{"formula": "Cd2GaAlSb2Te2", "sg": "Pm", "xc": "DD-r²SCANH with spin-orbit coupling", "theoretical VBM–CBM gap [eV]": 1.33}
{"formula": "triclinic HfP2O7", "sg": "P-1", "expt.": "HfP2O7 (Pa-3): density 4.278 g/cm³ (X-ray)", "xc": "PBE0", "theoretical minimum vertical gap between the valence and conduction bands [eV]": 8.12, "theoretical electronic band gap E_g with SOC included [eV]": 8.02, "mass per unit volume [g/cm³]": 4.05, "formation energy with respect to competing phases [meV atom⁻¹]": 9}
{"formula": "monoclinic Pt2ThSe4", "sg": "Cc", "xc": "r²SCAN+rVV10", "shear modulus μ [GPa]": 21, "Young modulus [GPa]": 55}
{"formula": "Ti2Nb", "sg": "P6/mmm", "case": "(10-11) surface", "xc": "DFT-r2SCAN", "specific surface energy [J/m^2]": 2.03}